crystal; symmetry; case; functional; remark; result
Ti-doped m-Hf₀.₅Zr₀.₅O₂ (P21/c), 25 cat% Ti; -; stress-free, one quasi-random Hf12Zr12Ti8O64 cell; HSE06 on r2SCAN+rVV10 geometries; not checked against measurements; "highest occupied electronic level measured from that of the polar Pca2_1 structure, with energies lined up at the anions 0.06 eV; anion-aligned conduction band edge, with the polar Pca21 phase's conduction band edge as zero 0.07 eV"
ZrO2; Pca21; interstitial B; HSE06; "a lower state may be missing; the host's gap may be too narrow; this method missed its lab check"; "trap level Et − Ev (3+/−) 4.18 eV; trap depth Ec − Et (3+/−) 1.35 eV"
amorphous In-Ga-O with In:Ga = 3:1; -; "In atom (bonded to 6 O; 3.40 Å from the defect) at interstitial H (charge -1; as H on metal; nearest metals In at 1.7 Å, Ga at 2.3 Å, In at 3.0 Å, Ga at 3.2 Å and Ga at 3.2 Å)"; r2SCAN; "such values missed their lab check, which had only other elements; a learned potential made the glass; the structure isn't a minimum in HSE06; usually not the lowest form at this charge; includes a lasting rearrangement of the glass"; "¹¹⁵In quadrupolar coupling constant C_Q 148 MHz; EFG asymmetry parameter η 0.83"
CF3CHO adsorbed on Ir(211); -; -; rev-vdW-DF2; this method missed its lab check; "adsorption energy E_ads (negative = bound) -1.89 eV; formation energy relative to H₂O(g), CH₄(g), HF(g) and H₂(g) 2.91 eV"
SiO₂ on the (110) surface of Si₀.₇₅Ge₀.₂₅ constrained in plane to the silicon lattice; -; "Si atom (bonded to 4 O at 1.61 to 1.63 Å; 4.9 Å from the defect's centre; 5.0 Å into the amorphous SiO2 from the interface) at a Si dangling bond (backed by three O) (charge 0; spin moment 1 μB; 4.3 Å into the amorphous SiO2 from the interface) in a stack"; HSE06 ΔSCF; "atoms' shifts narrowly missed their lab check; one small model of the interface; the mean of any spin-split line; the frozen core made Si's shifts 12% too large in test molecules; includes this model's interface dipole"; Si 2p binding energy shift referenced to the average in the interior of defect-free Si₀.₇₅Ge₀.₂₅ 3.95 eV
layered hexagonal (held flat) AlN with Lu on 33.3% of the cation sites; -; clamped to the wurtzite phase's (0001) plane at +1% biaxial strain, one quasi-random Al32Lu16N48 cell; PBEsol; not checked against measurements; relative energy with respect to the wurtzite film 220.5 meV per formula unit
amorphous oxide with a metal composition of In:Ga:Zn = 2:3:1; -; "Zn atom (neighbours O at 1.94, 1.94 and 1.98 Å; H at 1.62 Å; nearest metal Zn at 2.88 Å; 1.62 Å from the defect) at interstitial H (charge -1; as H on metal; nearest metals Zn at 1.6 Å, Ga at 1.9 Å, Zn at 2.3 Å, Ga at 2.8 Å and Ga at 3.0 Å)"; r2SCAN; "not checked against measurements; a learned potential made the glass; usually not the lowest form at this charge; without the cell's charged background, about 0.2 eV higher per unit of positive charge; with the core hole its sign may differ"; "Zn 1s binding energy shift without final-state effects, relative to the Zn average in the defect-free film 0.32 eV; initial-state Zn 1s core-level shift (CLS) from the same atom's binding energy in the pristine structure 0.04 eV"
SiCl adlayer on Si-terminated C54-TiSi₂(111); -; 1.36 nm² cell; rev-vdW-DF2; "not checked against measurements; the surface itself rearranges"; "average formation energy ΔE_form per adsorbed species at 2.9 adsorbates/nm², with gaseous SiH₄, HCl and H₂ as references -1.27 eV; average formation energy ΔE_form per adsorbed species at 4.4 adsorbates/nm², with gaseous SiH₄, HCl and H₂ as references -1.26 eV; average formation energy ΔE_form per adsorbed species at 8.8 adsorbates/nm², with gaseous SiH₄, HCl and H₂ as references -1.17 eV; average formation energy ΔE_form per adsorbed species at 10.3 adsorbates/nm², with gaseous SiH₄, HCl and H₂ as references -1.03 eV"
the reactant complex of the gas-phase reaction MoO2Br2 + B(OH)(OSiH3)2 → MoO2(OB(OSiH3)2)Br + HBr; -; "singlet; second reactant: a molecular model of boron's hydroxyl; surface modeled: silica"; ωB97M-V//ωB97X-D3(BJ); not checked against measurements; enthalpy change from the free reactants at 298 K -30.9 kJ mol⁻¹
amorphous oxide with a metal composition of In:Ga:Zn = 4:2:3; -; "In atom (with a share of the trapped electrons; neighbours O at 2.10, 2.16, 2.20 and 2.56 Å; nearest metal In at 2.83 Å; 5.02 Å from the defect) at interstitial H (charge -1; as a hydroxyl; nearest metals Ga at 2.4 Å, Zn at 2.6 Å, Zn at 2.8 Å, In at 2.9 Å and Ga at 3.0 Å)"; r2SCAN; "not checked against measurements; a learned potential made the glass; metals trap two of the electrons, and in HSE06 such forms are almost never as stable as charge +1; without the cell's charged background, about 0.2 eV higher per unit of positive charge; with the core hole its sign may differ"; "In 1s binding energy shift without final-state effects, relative to the In average in the defect-free film 0.31 eV; initial-state In 1s core-level shift (CLS) from the same atom's binding energy in the pristine structure 0.24 eV"
rutile titanium(IV) oxide; -; Cl_O, with the pure elements as reservoirs; r2SCAN with HSE06 band edges; "not converged with the cell's size; not checked against measurements"; "ΔHf (EF = E_VBM + Eg/2) 2.50 eV; favored charge state for the Fermi level at the gap center 1 e"
F_O defect in a-In-Ga-Zn-O with a cation ratio of In:Ga:Zn = 3:2:1; -; at an O site originally bonded to Ga at 1.84 Å, In at 2.08 Å, In at 2.11 Å; r2SCAN; "a learned potential made the glass; not checked against measurements; one site in one model; in a larger cell the conduction band may take its electrons; includes a lasting rearrangement of the glass"; trap depth Ec − Et (+/−) -1.16 eV
rutile tin(IV) oxide; P4₂/mnm, No. 136; Al_Sn, charge +1, spin 1, about C1 symmetry, nucleus: Sn with 6 O at 2.06 to 2.08 Å, 4.67 Å from the atom with the most spin; HSE06; the isotropic part lacks core polarization; "principal ¹¹⁹Sn hyperfine coupling constant of smallest magnitude 10.4 MHz; intermediate-magnitude principal component of the tin-119 hyperfine interaction 12.3 MHz; largest-magnitude ¹¹⁹Sn A-tensor principal component 12.3 MHz"
hydroxylated α-quartz SiO₂(0001) (9.7 geminal silanols/nm²); -; ordered monolayer of the aminosilane C16H21NSi (O-H* + R-SiMe2(NMe2) → O-SiMe2R* + HNMe2, R = biphenyl-4-yl), 1.95 molecules per nm², 2 per cell; rev-vdW-DF2; not checked against measurements; "energy of reaction per attached molecule starting from the unfunctionalised substrate and the gas (negative if downhill) -1.15 eV; areal reaction energy ΔE/A (uncoated surface and gas as reference, ΔE < 0 favorable) -2.2 eV/nm²"
H-covered In0.5Ga0.5P(001)-2×2; -; "band of the symmetric P-H stretch of PH2 bonded to P (one mode per cell) at the reacting site after the step PH3(g) + H* → PH2* + H2(g) (at a surface P atom; with one H on each dimer), 1.3 nm² cell"; PBEsol; the product may have lower forms; ω_harm 2294 cm-1
wurtzite AlN with Sc on 37.5% of the cation sites; -; stress-free, one quasi-random Al30Sc18N48 cell, uniform polarization reversal through the layered hexagonal structure; r2SCAN+rVV10; "this method missed its lab check; probably an upper bound; real films switch at far lower fields"; "intrinsic switching field from the maximum slope of the energy path, forward 9.9 MV/cm; backward-switching intrinsic Ec, from the steepest gradient of the energy–polarization path 10.0 MV/cm"
reaction Mo(C6H6)2* + O* → Mo(C6H6)* + cyclo[CH(O)CHCHCHCHCH]* on Mo(321); -; -; harmonic transition-state theory on RPBE//rev-vdW-DF2; "a much lower path may exist; only an estimate, as no saddle converged"; "log10 of the forward rate constant in site⁻¹ s⁻¹ at 200 °C and unit coverages -11.1; log10 of the forward rate constant in site⁻¹ s⁻¹ at 300 °C and unit coverages -6.9; log10 of the forward rate constant in site⁻¹ s⁻¹ at 400 °C and unit coverages -3.9; log10 of the reverse rate constant in s⁻¹ at 300 °C, per site at unit coverages -2.8"
HF₂⁻-mediated Si–O bond scission in the SiO₂ model cluster SiF₃-OSiF₃ in water; -; 3 further explicit waters, etchant at 1 mol/L, associative path; PBE0-D3(BJ)/SMD//B3LYP-D4; "this method missed its lab check; the change with temperature is unreliable; rough, as its top isn't a saddle; a lower path may exist"; per-bond log10 TST rate (rate in s⁻¹) for 1 M etchant at T = 80 °C 2.3
rock-salt zirconium(III) nitride; -; Ru_Zr; r2SCAN; not checked against measurements; triply degenerate eigenvalue of the elastic dipole tensor (> 0 for dilatation of the crystal) -6.3 eV
B in place of one Si atom in the top plane of the Si-terminated NiSi2(111) surface; -; -; r2SCAN+rVV10 on rescaled rev-vdW-DF2 geometries; the same calculation in rev-vdW-DF2 missed its lab check on pure metals; "reaction energy of B-for-Si substitution by BH₃ gas, with 3/2 H₂(g) and solid Si as by-products 0.21 eV; segregation energy E_seg with respect to the same type of site at a depth of 4.6 Å (negative if this site is favoured) -0.25 eV"
gaseous YCl2(NCMe); -; name: (acetonitrile)dichloroyttrium; ωB97M-V//ωB97X-D3(BJ); not checked against measurements; adiabatic EA (anion rearranges during geometry optimization) 3.55 eV
aqueous [Y(NH2OH)(H2O)7]³⁺; -; "square antiprismatic, singlet, ligand bound by 1 O on N, protonated at amine N; ligand, in any protonation state: hydroxylamine"; B3LYP-D4/C-PCM with no outer waters; -; highest vibrational wavenumber in the harmonic approximation 3836 cm-1
β-Si₃N₄(0001) terminated with 6.0 NH₂ and 6.0 NH groups per nm²; -; reaction N-H* + ZnEt2 → N-ZnEt* + C2H6 (first ligand exchange), 1.50 nm² cell; transition-state theory on ωB97M-V//r2SCAN+rVV10; r2SCAN+rVV10 missed its lab check on barriers; "log10(rate/s⁻¹) per free site from the gas at 1 Torr, 100 °C -8.4; log10(rate/s⁻¹) per free site from the gas at 1 Torr, 200 °C -6.6; log10(rate/s⁻¹) per free site from the gas at 1 Torr, 300 °C -5.3; log10(rate/s⁻¹) per free site from the gas at 1 Torr, 400 °C -4.4; log10 k_ads→TS (k in s⁻¹) at 100 °C -5.6; log10 k_ads→TS (k in s⁻¹) at 200 °C -1.7"
isolated neutral N–Ta atom pair; -; lowest electronic state found, relative to the separate atoms; scalar-relativistic ωB97M-V; not checked against measurements; "interaction energy at a separation of 0.2 Å 8083.2 eV; interaction energy at a separation of 0.25 Å 4926.0 eV; interaction energy at a separation of 0.3 Å 3204.7 eV; interaction energy at a separation of 0.35 Å 2152.1 eV; interaction energy at a separation of 0.4 Å 1482.1 eV; interaction energy at a separation of 0.45 Å 1049.5 eV"
bare W(110); -; "bis(cyclopentadienyl)dimethylhafnium adsorbed on a full inhibitor layer of butanal (bound by butanal → C4H7O* + ½ H2; 4.0 per nm²), less one molecule per cell,, 1.48 nm² cell"; optB88-vdW//r2SCAN+rVV10; not checked against measurements; molecular adsorption energy (negative if bound) -1.05 eV
[Pd(NH₂OH)₂(H₂O)₂]²⁺ dissolved in water; -; "square planar, singlet, ligand bound by 2 amine N, protonated at O on N ×2; ligand, in any protonation state: hydroxylamine"; ωB97M-V/SMD//B3LYP-D4 with 12 explicit outer waters; -; summed IAO partial charge of the outer waters 0.58 e
Sc_Ga–O_N complex at the 180° domain wall lying in the (10-10) plane of wurtzite GaN; -; the zigzag inversion boundary IDB*, charge +1, defect at (0.333, 0.667, 0) and (-0.333, 0.333, 0) of the non-polar parent's cell, one defect per 99 Å² of wall, wall moving held flat; LDA on r2SCAN+rVV10 geometries; "not checked against measurements; the path didn't fully converge; uncorrected for its images' field, which can attract the wall"; "highest overall energy barrier for domain-wall motion past the defect in the easier direction 3.753 eV; maximum cumulative energy rise as the domain wall passes the defect, harder direction 3.771 eV"
3C-carborundum; F-43m, No. 216; Alᵢ, charge +3, no free-carrier scattering, 1e20 defects/cm³; PBEsol (partly with r2SCAN force constants) + T-matrix and Boltzmann transport; "the same calculation in r2SCAN missed its lab check on dopants that give free carriers; the defect's scattering is probably a little low; may not be converged in the phonon mesh"; κL (300 K, massless defect, IFC perturbation only) 294 W/(m K)
Ag; Fm-3m; free-standing 4.03 nm thick (111) film, 17 atomic layers, 300 K, current along [1-21]; r2SCAN; not checked against measurements; "conductance per unit width in the ballistic limit 43.5 G₀/nm; specific ballistic conductance Gb/A 0.837 ×10¹⁵ S/m²; per-area ballistic conductance ratio (G/A)/(G/A)_bulk 0.964; CRTA conductivity divided by the bulk value at identical τ 0.941"
formation of the WCl⁺/Br⁻ ion pair in electron collisions with free WClBr molecules; -; -; CCSD(T)//ωB97X-D3(BJ); "not checked against measurements; a ground state's spin is unsure"; thermodynamic threshold energy at 0 K 8.51 eV
gas-phase dissociative ionization e⁻ + YH(NHMe)2 → YH(NHMe)⁺ + NHMe + 2 e⁻; -; -; CCSD(T)//ωB97X-D3(BJ); not checked against measurements; thermodynamic threshold energy at 0 K 9.66 eV
ionizing collision of an electron with a free InH(NH₂) molecule producing In(NH₂) + H⁺ + 2e; -; -; CCSD(T)//ωB97X-D3(BJ); not checked against measurements; thermodynamic threshold energy at 0 K 14.61 eV